Formula; System; Method; Remark; Peak cross-section of the O K-edge absorption (1st of 2 peaks) [Mb]; Peak cross-section of the O K-edge absorption (2nd of 2 peaks) [Mb]
InGaZnO4 (amorphous); O atom (neighbours Ga at 1.87 Å (which has 4 O), Zn at 1.92 Å (3 O), Zn at 2.08 Å (4 O), Zn at 2.19 Å (5 O)), defect-free, quenched sample 8, 1 eV broadening, energy scale calibrated to ZnO's measured peak; LAK with a full core hole on r²SCAN geometries; "not checked against measurements; a learned potential made the glass"; 1.15; 0.60